Calculated properties

Formula, System, Functional, Remark, Thermochemical threshold energy at 0 K [eV]
the gas-phase dissociative ionization e⁻ + WF4Cl2 → WF3Cl2⁺ + F + 2 e⁻, -, CCSD(T)//ωB97X-D3(BJ), not checked against measurements; some of this molecule's thresholds have a large triples correction, 13.13
gas-phase dissociative electron attachment e⁻ + Cu(acac)(py) → Cu(py)⁻ (as loosely held pieces) + acac, "acac: acetylacetonato, py: pyridine", PBE0-D3(BJ)//ωB97X-D3(BJ), not checked against measurements, 3.15
gas-phase ion-pair formation e⁻ + TaCl4(NMe2) → TaCl4⁻ + NMe2⁺ (rearranged) + e⁻, -, PBE0-D3(BJ)//ωB97X-D3(BJ), not checked against measurements; a ground state's spin is unsure, 7.26
gas-phase dissociative electron attachment e⁻ + Ti(tBu)(OMe)3 → Ti(tBu)(OMe)2⁻ (rearranged) + OCH3, -, r2SCAN-D4//ωB97X-D3(BJ), not checked against measurements; a ground state's spin is unsure, 4.27
gas-phase dissociative ionization e⁻ + CoCp(C2Me2)(CO) → CoCp(CO)⁺ + MeC≡CMe + 2 e⁻, C2Me2: 2-butyne, PBE0-D3(BJ)//ωB97X-D3(BJ), not checked against measurements; the double hybrid and the other functionals disagree; a ground state's spin is unsure, 8.07
the gas-phase dissociative ionization e⁻ + Zr(NHMe)(NMe2)3 → Zr(NMe2)3⁺ + NHMe + 2 e⁻, -, r2SCAN-D4//ωB97X-D3(BJ), not checked against measurements, 8.87
the gas-phase ion-pair formation e⁻ + Si2Br6 → SiBr3SiBr2⁺ + Br⁻ + e⁻, parent molecule: hexabromodisilane, CCSD(T)//ωB97X-D3(BJ), not checked against measurements, 7.86
gas-phase dissociative ionization e⁻ + MnCp(CO)2(NH3) → Mn(CO)2(NH3)⁺ + Cp + 2 e⁻, -, B2GP-PLYP-D3(BJ)//ωB97X-D3(BJ), not checked against measurements; spin-contaminated, 10.64
gas-phase dissociative ionization e⁻ + TeMePh → TePh⁺ + CH3 + 2 e⁻, -, PBE0-D3(BJ)//ωB97X-D3(BJ), not checked against measurements, 9.99
gas-phase dissociative electron attachment e⁻ + Mo(CO)4(py) → Mo(CO)3(py)⁻ + CO, py: pyridine, PBE0-D3(BJ)//ωB97X-D3(BJ), not checked against measurements, 0.17
gas-phase ion-pair formation e⁻ + AlF3(PMe3) → AlF2(PMe3)⁺ + F⁻ + e⁻, -, CCSD(T)//ωB97X-D3(BJ), not checked against measurements, 9.39
gas-phase dissociative electron attachment e⁻ + CrO2H(NMe2) → Cr(O)H(NMe2)⁻ + O, -, CCSD(T)//ωB97X-D3(BJ), not checked against measurements; a large triples correction, 4.48
ion-pair process e⁻ + Fe(CO)3(PF3) → [Fe(CO)2(PF3)]⁻ + [CO]⁺ + e⁻ (gas phase), -, B2GP-PLYP-D3(BJ)//ωB97X-D3(BJ), not checked against measurements; the double hybrid and the other functionals disagree; a ground state's spin is unsure; spin-contaminated; an electronic state is unsure, 15.66
gas-phase dissociative electron attachment e⁻ + Ti(SiMe3)(OMe)3 → Ti(OMe)3⁻ + SiMe3, -, B2GP-PLYP-D3(BJ)//ωB97X-D3(BJ), not checked against measurements, 2.21
gas-phase ion-pair formation e⁻ + WO2(NMe2)2 → WO2(NMe2)⁻ + NMe2⁺ (rearranged) + e⁻, -, PBE0-D3(BJ)//ωB97X-D3(BJ), not checked against measurements, 8.04
gas-phase dissociative ionization e⁻ + Sn(dmae)2 → Sn(dmae)⁺ + dmae + 2 e⁻, dmae: 2-dimethylaminoethoxo, ωB97M-V//ωB97X-D3(BJ), not checked against measurements, 9.47
the gas-phase dissociative electron attachment e⁻ + PdF(hfac) → Pd(hfac) + F⁻, hfac: hexafluoroacetylacetonato, ωB97M-V//ωB97X-D3(BJ), not checked against measurements, -0.24
gas-phase dissociative ionization e⁻ + Ta(NMe2) → Ta + NMe2⁺ (rearranged) + 2 e⁻, -, B2GP-PLYP-D3(BJ)//ωB97X-D3(BJ), not checked against measurements; spin-contaminated; an atom's spin-orbit lowering may be too small, 9.34
gas-phase ion-pair formation e⁻ + MgH(NMe2) → MgH⁻ + NMe2⁺ (rearranged) + e⁻, -, PBE0-D3(BJ)//ωB97X-D3(BJ), not checked against measurements, 7.80
gas-phase dissociative ionization e⁻ + YCp2(SH) → YCp(SH) + Cp⁺ + 2 e⁻, -, B2GP-PLYP-D3(BJ)//ωB97X-D3(BJ), not checked against measurements, 12.99
gas-phase reaction e + GaCl2(NiPr2) → GaCl2 + NiPr2⁺ + 2e with rearrangement of the cation, -, r2SCAN-D4//ωB97X-D3(BJ), not checked against measurements, 7.62
gas-phase dissociative ionization e⁻ + Hf(NMe2)3(SMe) → Hf(NMe2)2(SMe) + NMe2⁺ (rearranged) + 2 e⁻, -, B2GP-PLYP-D3(BJ)//ωB97X-D3(BJ), not checked against measurements, 10.03
the gas-phase dissociative ionization e⁻ + BMe3(SMe2) → BMe3 + Me2S⁺ + 2 e⁻, -, B2GP-PLYP-D3(BJ)//ωB97X-D3(BJ), not checked against measurements, 8.81
the gas-phase ion-pair formation e⁻ + CrO2(OH)(OiPr) → CrO(OH)(OiPr)⁺ + O⁻ + e⁻, -, PBE0-D3(BJ)//ωB97X-D3(BJ), not checked against measurements; the double hybrid and the other functionals disagree, 11.35
gas-phase dissociative ionization e⁻ + PtCp(OH) → Pt(OH) + Cp⁺ + 2 e⁻, -, CCSD(T)//ωB97X-D3(BJ), not checked against measurements, 12.00
gas-phase dissociative electron attachment e⁻ + LaCl2(NHtBu) → LaCl(NHtBu)⁻ (rearranged) + Cl, -, B2GP-PLYP-D3(BJ)//ωB97X-D3(BJ), not checked against measurements, 4.42
gas-phase dissociative ionization e⁻ + GeCl2(OiPr) → GeCl2⁺ + OiPr + 2 e⁻, -, CCSD(T)//ωB97X-D3(BJ), not checked against measurements, 12.04
gas-phase dissociative ionization e⁻ + Ni(vtms)(CO)3 → Ni(CO)3⁺ + SiMe3(vinyl) + 2 e⁻, vtms: vinyltrimethylsilane, r2SCAN-D4//ωB97X-D3(BJ), not checked against measurements; the double hybrid and the other functionals disagree, 9.64
gas-phase dissociative electron attachment e⁻ + NbCl5(NCMe) → NbCl5⁻ + MeCN, NCMe: acetonitrile, ωB97M-V//ωB97X-D3(BJ), not checked against measurements, -2.67
gas-phase dissociative electron attachment e⁻ + VCl3(OtBu) → VCl2(OtBu)⁻ + Cl, -, B2GP-PLYP-D3(BJ)//ωB97X-D3(BJ), not checked against measurements, 1.47
gas-phase ion-pair formation e⁻ + Zr(NMe2)3(OSiH3) → Zr(NMe2)3⁺ + SiH3O⁻ + e⁻, -, ωB97M-V//ωB97X-D3(BJ), not checked against measurements, 7.87
SnCl2(OSiH3)⁺ formation from gas-phase SnCl3(OSiH3) (e⁻ + SnCl3(OSiH3) → SnCl2(OSiH3)⁺ + Cl + 2e⁻), -, CCSD(T)//ωB97X-D3(BJ), not checked against measurements, 12.02